Calculations on Na2Ca3Ta2O9 in No. 155 with r2SCAN (remark: signs depend on the cell's orientation) yield a piezoelectric constant e11 of 0.28 C/m² and a piezoelectric constant e14 of -0.21 C/m².
With r2SCAN+U and HSE06, we obtain for Ca3Cr2O8 (calcium chromate(V)) in No. 5 (remark: signs depend on the cell's orientation) a piezoelectric constant e14 of 0.00 C/m², a piezoelectric constant e16 of 0.74 C/m², a piezoelectric constant e21 of 0.86 C/m², a piezoelectric constant e22 of -0.53 C/m², a piezoelectric constant e23 of -0.10 C/m² and a piezoelectric constant e25 of 0.24 C/m².